First-principles data

r²SCAN run on ZrO₂, tetragonal, S.G. P42/nmc, 6.25% of cation sites occupied by Ce, clamped to the polar phase's (111) plane at -1% biaxial strain, in its own lowest orientation, one quasi-random Zr30Ce2O64 cell (remark: not checked against measurements) finished: shortest edge of the pseudocubic cell = 5.103 Å, middle edge of the pseudocubic cell = 5.108 Å, longest edge of the pseudocubic cell = 5.246 Å
PBEsol run on antipolar ZrO₂ (orthorhombic, Pbca, No. 61) with site occupancies of 12.5% La (cation) and 6.25% F (anion), stress-free, one quasi-random Zr28La4O60F4 cell (remark: not checked against measurements) finished: shortest edge of the pseudocubic cell = 5.119 Å, middle edge of the pseudocubic cell = 5.173 Å, longest edge of the pseudocubic cell = 5.304 Å
LDA run on P42/nmc-phase ZrO₂ with 3.12% O-site vacancies left uncompensated, clamped to the polar phase's (001) plane at +2% biaxial strain, in its own lowest orientation, Zr32O62 cell (remark: not checked against measurements) finished: shortest edge of the pseudocubic cell = 4.965 Å, middle edge of the pseudocubic cell = 5.118 Å, longest edge of the pseudocubic cell = 5.316 Å
LDA run on antipolar orthorhombic (Pbca) Hf₀.₅Zr₀.₅O₂ co-doped with 12.5 cat.% Gd and 12.5 cat.% Ta, stress-free, one quasi-random Hf12Zr12Gd4Ta4O64 cell (remark: not checked against measurements) finished: shortest edge of the pseudocubic cell = 4.996 Å, middle edge of the pseudocubic cell = 5.046 Å, longest edge of the pseudocubic cell = 5.208 Å
HSE06 run on HfO₂:Zr (25 cat%) in the monoclinic P21/c phase, stress-free, one quasi-random Hf24Zr8O64 cell finished: shortest edge of the pseudocubic cell = 5.133 Å, middle edge of the pseudocubic cell = 5.180 Å, longest edge of the pseudocubic cell = 5.307 Å
LDA run on monoclinic HfO₂ of space group P21/c doped with Al (12.5% of cation sites) and Ti (6.25% of cation sites), compensated by vacancies on 3.12% of O sites, stress-free, one quasi-random Hf26Al4Ti2O62 cell (remark: not checked against measurements) finished: shortest edge of the pseudocubic cell = 5.010 Å, middle edge of the pseudocubic cell = 5.049 Å, longest edge of the pseudocubic cell = 5.198 Å
r²SCAN run on tetragonal (P42/nmc) ZrO2 with Ce on 12.5% of the cation sites, stress-free, one quasi-random Zr28Ce4O64 cell finished: shortest edge of the pseudocubic cell = 5.137 Å, middle edge of the pseudocubic cell = 5.139 Å, longest edge of the pseudocubic cell = 5.260 Å
r²SCAN run on monoclinic (P21/c) ZrO2 with La on 12.5% of the cation sites and compensating vacancies on 3.12% of the O sites, with the dopants filling adjacent cation planes in turn, normal to the polar phase's a axis, stress-free, Zr28La4O62 cell (remark: not checked against measurements) finished: shortest edge of the pseudocubic cell = 5.228 Å, middle edge of the pseudocubic cell = 5.238 Å, longest edge of the pseudocubic cell = 5.392 Å
LDA run on Gd-doped monoclinic ZrO₂ (P21/c) with Gd on 6.25% of cation sites and charge-compensating vacancies on 1.56% of O sites, clamped to the polar phase's (001) plane at 0% biaxial strain, in its own lowest orientation, one quasi-random Zr30Gd2O63 cell (remark: not checked against measurements) finished: shortest edge of the pseudocubic cell = 5.043 Å, middle edge of the pseudocubic cell = 5.216 Å, longest edge of the pseudocubic cell = 5.275 Å
LDA run on antipolar orthorhombic (Pbca) ZrO₂ co-doped with 6.25 cat.% Y and 6.25 cat.% Ta, clamped to the polar phase's (001) plane at -2% biaxial strain, in its own lowest orientation, one quasi-random Zr28Y2Ta2O64 cell (remark: not checked against measurements) finished: shortest edge of the pseudocubic cell = 4.923 Å, middle edge of the pseudocubic cell = 5.112 Å, longest edge of the pseudocubic cell = 5.218 Å
HSE06 run on t-Hf₀.₇₅Zr₀.₂₅O₂:Ga (P42/nmc) with 6.25% Ga on the cation sublattice and 1.56% charge-compensating V_O on the O sublattice, stress-free, one quasi-random Hf23Zr7Ga2O63 cell (remark: not checked against measurements; the tetragonal cell is distorted, and is tetragonal only on average) finished: shortest edge of the pseudocubic cell = 5.071 Å, middle edge of the pseudocubic cell = 5.086 Å, longest edge of the pseudocubic cell = 5.193 Å
LDA run on monoclinic (P21/c) HfO₂ with Si on 6.25% of the cation sites, the dopants successively filling adjacent cation planes perpendicular to the polar phase's b axis, stress-free, Hf30Si2O64 cell (remark: not checked against measurements) finished: shortest edge of the pseudocubic cell = 5.032 Å, middle edge of the pseudocubic cell = 5.081 Å, longest edge of the pseudocubic cell = 5.255 Å